Relaxed structures from a DFT study of the reaction ZnEt2 → ZnEt* + Et* (dissociative adsorption) on bare MgO(100)

They can include metastable forms and reference structures, such as a clean host or a free molecule. Learned potentials proposed many of the starting structures, and made any amorphous part.

A slab (C4H10Mg48O48Zn), relaxed in r2SCAN+rVV10 with the first 32 atoms held:
111
Lattice="11.8655 0 0 0 11.8655 0 0 0 22.5" pbc="T T F"
O 1.464 1.476 6
O 4.431 1.476 6
O 7.397 1.476 6
O 10.364 1.476 6
Mg 2.948 2.96 6.04
Mg 5.915 2.96 6.04
Mg 8.881 2.96 6.04
Mg 11.847 2.96 6.04
O 1.464 4.442 6
O 4.431 4.442 6
O 7.397 4.442 6
O 10.364 4.442 6
Mg 2.948 5.926 6.04
Mg 5.915 5.926 6.04
Mg 8.881 5.926 6.04
Mg 11.847 5.926 6.04
O 1.464 7.408 6
O 4.431 7.408 6
O 7.397 7.408 6
O 10.364 7.408 6
Mg 2.948 8.892 6.04
Mg 5.915 8.892 6.04
Mg 8.881 8.892 6.04
Mg 11.847 8.892 6.04
O 1.464 10.375 6
O 4.431 10.375 6
O 7.397 10.375 6
O 10.364 10.375 6
Mg 2.948 11.859 6.04
Mg 5.915 11.859 6.04
Mg 8.881 11.859 6.04
Mg 11.847 11.859 6.04
Mg 1.462 1.475 8.12
Mg 4.425 1.47 8.114
Mg 7.402 1.476 8.125
Mg 10.363 1.478 8.124
O 2.948 2.958 8.118
O 5.919 2.964 8.125
O 8.873 2.966 8.138
O 11.847 2.96 8.119
Mg 1.464 4.442 8.118
Mg 4.431 4.447 8.125
Mg 7.398 4.441 8.117
Mg 10.364 4.438 8.124
O 2.949 5.926 8.119
O 5.922 5.917 8.138
O 8.876 5.921 8.123
O 11.847 5.928 8.117
Mg 1.467 7.41 8.119
Mg 4.433 7.407 8.124
Mg 7.393 7.409 8.123
Mg 10.37 7.415 8.113
O 2.948 8.892 8.118
O 5.914 8.891 8.119
O 8.883 8.892 8.116
O 11.848 8.893 8.118
Mg 1.465 10.375 8.119
Mg 4.43 10.373 8.119
Mg 7.397 10.375 8.117
Mg 10.365 10.377 8.119
O 2.946 11.857 8.118
O 5.912 11.858 8.117
O 8.88 11.858 8.119
O 11.848 11.858 8.118
O 1.464 1.476 10.238
O 4.423 1.468 10.234
O 7.385 1.472 10.23
O 10.373 1.467 10.23
Mg 5.878 2.924 10.179
Mg 2.939 2.958 10.199
Mg 11.85 2.96 10.203
O 1.464 4.443 10.237
O 4.429 4.432 10.231
O 10.365 4.456 10.226
Mg 2.945 5.926 10.201
Mg 11.855 5.928 10.197
Mg 8.916 5.964 10.174
O 1.465 7.409 10.237
O 4.426 7.414 10.233
O 7.409 7.412 10.227
O 10.372 7.417 10.233
Mg 2.948 8.892 10.202
Mg 5.914 8.894 10.2
Mg 8.882 8.9 10.197
Mg 11.85 8.895 10.2
O 1.465 10.375 10.238
O 4.431 10.374 10.237
O 7.397 10.374 10.236
O 10.363 10.375 10.237
Mg 2.945 11.855 10.2
Mg 5.913 11.85 10.199
Mg 8.879 11.855 10.199
Mg 11.847 11.858 10.201
Mg 8.904 2.937 10.268
O 7.399 4.44 10.326
Mg 5.893 5.949 10.263
H 9.18 2.249 12.361
Zn 7.509 4.37 12.472
H 5.207 5.491 12.608
H 6.478 6.708 12.653
H 10.678 4.25 12.863
C 8.866 3.048 13.047
C 6.19 5.723 13.046
C 10.121 3.709 13.634
H 8.346 2.494 13.84
H 10.805 2.981 14.085
H 9.869 4.434 14.412
C 6.034 5.82 14.569
H 5.295 6.57 14.868
H 5.719 4.867 15
H 6.978 6.087 15.05

A slab (C4H10Mg48O48Zn), relaxed in r2SCAN+rVV10 with the first 32 atoms held:
111
Lattice="11.8655 0 0 0 11.8655 0 0 0 22.5" pbc="T T F"
O 1.464 1.476 6
O 4.431 1.476 6
O 7.397 1.476 6
O 10.364 1.476 6
Mg 2.948 2.96 6.04
Mg 5.915 2.96 6.04
Mg 8.881 2.96 6.04
Mg 11.847 2.96 6.04
O 1.464 4.442 6
O 4.431 4.442 6
O 7.397 4.442 6
O 10.364 4.442 6
Mg 2.948 5.926 6.04
Mg 5.915 5.926 6.04
Mg 8.881 5.926 6.04
Mg 11.847 5.926 6.04
O 1.464 7.408 6
O 4.431 7.408 6
O 7.397 7.408 6
O 10.364 7.408 6
Mg 2.948 8.892 6.04
Mg 5.915 8.892 6.04
Mg 8.881 8.892 6.04
Mg 11.847 8.892 6.04
O 1.464 10.375 6
O 4.431 10.375 6
O 7.397 10.375 6
O 10.364 10.375 6
Mg 2.948 11.859 6.04
Mg 5.915 11.859 6.04
Mg 8.881 11.859 6.04
Mg 11.847 11.859 6.04
Mg 1.465 1.475 8.121
Mg 4.429 1.473 8.118
Mg 7.398 1.473 8.118
Mg 10.366 1.474 8.119
O 2.95 2.961 8.123
O 5.919 2.966 8.134
O 8.875 2.97 8.13
O 11.845 2.96 8.122
Mg 1.466 4.442 8.121
Mg 4.436 4.442 8.133
Mg 7.391 4.443 8.118
Mg 10.363 4.442 8.124
O 2.95 5.924 8.123
O 5.919 5.919 8.134
O 8.875 5.915 8.129
O 11.845 5.925 8.122
Mg 1.465 7.409 8.121
Mg 4.429 7.412 8.119
Mg 7.398 7.412 8.118
Mg 10.366 7.411 8.119
O 2.945 8.893 8.117
O 5.912 8.894 8.113
O 8.886 8.893 8.112
O 11.848 8.891 8.119
Mg 1.465 10.375 8.119
Mg 4.43 10.375 8.117
Mg 7.398 10.375 8.114
Mg 10.366 10.375 8.117
O 2.945 11.857 8.117
O 5.912 11.856 8.113
O 8.886 11.857 8.112
O 11.848 11.859 8.119
O 1.464 1.476 10.24
O 4.422 1.462 10.226
O 7.407 1.463 10.195
O 10.367 1.473 10.24
Mg 5.894 2.902 10.229
Mg 8.894 2.932 10.208
Mg 2.945 2.957 10.207
Mg 11.85 2.958 10.204
O 1.464 4.442 10.241
O 10.357 4.442 10.247
Mg 2.945 5.928 10.207
Mg 11.85 5.926 10.204
Mg 5.894 5.982 10.23
Mg 8.895 5.953 10.207
O 1.464 7.408 10.24
O 4.421 7.423 10.226
O 7.407 7.422 10.195
O 10.367 7.412 10.24
Mg 2.947 8.895 10.199
Mg 5.918 8.902 10.196
Mg 8.88 8.898 10.193
Mg 11.848 8.894 10.202
O 1.465 10.375 10.238
O 4.432 10.375 10.234
O 7.399 10.375 10.232
O 10.364 10.375 10.235
Mg 5.918 11.849 10.196
Mg 2.947 11.855 10.199
Mg 8.88 11.853 10.193
Mg 11.848 11.857 10.202
O 4.44 4.442 10.259
O 7.397 4.443 10.353
H 5.79 1.995 12.486
Zn 6.732 4.442 12.453
H 5.77 6.886 12.451
H 7.476 2.016 12.894
H 7.44 6.871 12.922
C 6.542 2.568 13.047
C 6.503 6.315 13.038
C 6.152 2.542 14.534
C 6.053 6.339 14.508
H 5.096 5.83 14.645
H 5.202 3.051 14.71
H 6.048 1.522 14.92
H 5.934 7.359 14.889
H 6.896 3.045 15.154
H 6.772 5.836 15.158

A slab (C4H10Mg48O48Zn), relaxed in r2SCAN+rVV10 with the first 32 atoms held:
111
Lattice="11.8655 0 0 0 11.8655 0 0 0 22.5" pbc="T T F"
O 1.464 1.476 6
O 4.431 1.476 6
O 7.397 1.476 6
O 10.364 1.476 6
Mg 2.948 2.96 6.04
Mg 5.915 2.96 6.04
Mg 8.881 2.96 6.04
Mg 11.847 2.96 6.04
O 1.464 4.442 6
O 4.431 4.442 6
O 7.397 4.442 6
O 10.364 4.442 6
Mg 2.948 5.926 6.04
Mg 5.915 5.926 6.04
Mg 8.881 5.926 6.04
Mg 11.847 5.926 6.04
O 1.464 7.408 6
O 4.431 7.408 6
O 7.397 7.408 6
O 10.364 7.408 6
Mg 2.948 8.892 6.04
Mg 5.915 8.892 6.04
Mg 8.881 8.892 6.04
Mg 11.847 8.892 6.04
O 1.464 10.375 6
O 4.431 10.375 6
O 7.397 10.375 6
O 10.364 10.375 6
Mg 2.948 11.859 6.04
Mg 5.915 11.859 6.04
Mg 8.881 11.859 6.04
Mg 11.847 11.859 6.04
Mg 1.465 1.475 8.121
Mg 4.428 1.472 8.117
Mg 7.398 1.473 8.119
Mg 10.366 1.474 8.12
O 2.95 2.962 8.123
O 5.92 2.966 8.135
O 8.874 2.97 8.131
O 11.845 2.96 8.121
Mg 1.466 4.443 8.121
Mg 4.436 4.443 8.133
Mg 7.39 4.442 8.119
Mg 10.363 4.442 8.124
O 2.95 5.924 8.124
O 5.92 5.919 8.135
O 8.874 5.915 8.131
O 11.846 5.925 8.121
Mg 1.465 7.409 8.121
Mg 4.429 7.412 8.118
Mg 7.398 7.412 8.118
Mg 10.365 7.411 8.12
O 2.945 8.893 8.117
O 5.912 8.894 8.112
O 8.886 8.893 8.112
O 11.848 8.891 8.119
Mg 1.464 10.375 8.118
Mg 4.429 10.375 8.116
Mg 7.399 10.375 8.113
Mg 10.366 10.375 8.117
O 2.944 11.857 8.115
O 5.913 11.856 8.113
O 8.886 11.857 8.112
O 11.848 11.859 8.119
O 1.463 1.476 10.239
O 4.419 1.46 10.22
O 7.408 1.462 10.198
O 10.367 1.473 10.24
Mg 5.893 2.898 10.23
Mg 8.894 2.933 10.21
Mg 2.945 2.956 10.206
Mg 11.85 2.959 10.203
O 1.466 4.442 10.24
O 10.358 4.442 10.246
Mg 2.946 5.929 10.208
Mg 8.895 5.95 10.21
Mg 11.85 5.926 10.204
Mg 5.897 5.986 10.231
O 1.464 7.408 10.24
O 4.423 7.424 10.226
O 7.405 7.424 10.194
O 10.367 7.412 10.238
Mg 2.947 8.895 10.199
Mg 5.917 8.904 10.19
Mg 8.88 8.898 10.194
Mg 11.848 8.894 10.202
O 1.464 10.375 10.238
O 4.432 10.375 10.233
O 7.398 10.375 10.231
O 10.364 10.375 10.235
Mg 5.918 11.848 10.194
Mg 2.946 11.855 10.198
Mg 8.88 11.853 10.193
Mg 11.848 11.857 10.202
O 4.442 4.443 10.263
O 7.396 4.442 10.362
H 5.693 1.942 12.401
Zn 6.623 4.416 12.44
H 5.968 6.993 12.442
H 8.522 6.974 12.626
H 7.326 2.007 12.991
C 6.372 2.545 13.019
C 6.492 6.276 13.084
C 7.855 6.853 13.487
H 5.858 6.2 13.976
H 7.772 7.843 13.95
H 8.374 6.21 14.203
C 5.815 2.564 14.452
H 4.842 3.061 14.497
H 5.683 1.558 14.862
H 6.474 3.105 15.135

A slab (C4H10Mg48O48Zn), relaxed in r2SCAN+rVV10 with the first 32 atoms held:
111
Lattice="11.8655 0 0 0 11.8655 0 0 0 22.5" pbc="T T F"
O 1.464 1.476 6
O 4.431 1.476 6
O 7.397 1.476 6
O 10.364 1.476 6
Mg 2.948 2.96 6.04
Mg 5.915 2.96 6.04
Mg 8.881 2.96 6.04
Mg 11.847 2.96 6.04
O 1.464 4.442 6
O 4.431 4.442 6
O 7.397 4.442 6
O 10.364 4.442 6
Mg 2.948 5.926 6.04
Mg 5.915 5.926 6.04
Mg 8.881 5.926 6.04
Mg 11.847 5.926 6.04
O 1.464 7.408 6
O 4.431 7.408 6
O 7.397 7.408 6
O 10.364 7.408 6
Mg 2.948 8.892 6.04
Mg 5.915 8.892 6.04
Mg 8.881 8.892 6.04
Mg 11.847 8.892 6.04
O 1.464 10.375 6
O 4.431 10.375 6
O 7.397 10.375 6
O 10.364 10.375 6
Mg 2.948 11.859 6.04
Mg 5.915 11.859 6.04
Mg 8.881 11.859 6.04
Mg 11.847 11.859 6.04
Mg 1.467 1.475 8.119
Mg 4.434 1.478 8.124
Mg 7.393 1.476 8.124
Mg 10.371 1.469 8.112
O 2.948 2.96 8.12
O 5.922 2.967 8.137
O 8.877 2.963 8.122
O 11.847 2.957 8.118
Mg 1.465 4.442 8.118
Mg 4.431 4.438 8.124
Mg 7.397 4.443 8.115
Mg 10.364 4.447 8.124
O 2.947 5.928 8.117
O 5.918 5.922 8.122
O 8.873 5.918 8.137
O 11.846 5.925 8.12
Mg 1.462 7.41 8.12
Mg 4.424 7.416 8.112
Mg 7.402 7.409 8.124
Mg 10.361 7.407 8.125
O 2.946 8.893 8.117
O 5.912 8.892 8.117
O 8.88 8.891 8.119
O 11.847 8.892 8.118
Mg 1.465 10.375 8.118
Mg 4.43 10.378 8.119
Mg 7.397 10.375 8.118
Mg 10.365 10.372 8.119
O 2.948 11.858 8.118
O 5.915 11.859 8.12
O 8.883 11.858 8.117
O 11.849 11.857 8.118
O 1.466 1.476 10.238
O 4.425 1.47 10.234
O 7.411 1.475 10.227
O 10.373 1.466 10.232
Mg 8.921 2.92 10.172
Mg 2.946 2.961 10.201
Mg 11.856 2.957 10.199
O 1.465 4.443 10.237
O 10.365 4.429 10.231
O 4.43 4.456 10.23
Mg 2.939 5.928 10.199
Mg 11.849 5.924 10.201
Mg 5.874 5.965 10.172
O 1.463 7.409 10.237
O 4.422 7.418 10.232
O 7.384 7.409 10.227
O 10.37 7.415 10.234
Mg 2.944 8.895 10.2
Mg 5.912 8.901 10.198
Mg 8.879 8.894 10.204
Mg 11.847 8.892 10.201
O 1.465 10.375 10.238
O 4.431 10.376 10.237
O 7.397 10.375 10.237
O 10.364 10.374 10.237
Mg 8.883 11.849 10.198
Mg 2.948 11.858 10.201
Mg 5.916 11.856 10.204
Mg 11.851 11.855 10.2
Mg 5.896 2.939 10.267
O 7.397 4.443 10.312
Mg 8.899 5.946 10.266
H 5.344 2.682 12.403
Zn 7.394 4.442 12.431
H 9.456 6.184 12.411
H 7.417 1.301 12.933
H 7.399 7.595 12.911
C 6.129 3.058 13.076
C 8.661 5.823 13.08
C 6.858 1.855 13.693
C 7.941 7.039 13.682
H 5.55 3.568 13.856
H 9.227 5.312 13.87
H 6.17 1.148 14.171
H 8.632 7.738 14.166
H 7.209 6.74 14.437
H 7.574 2.167 14.457
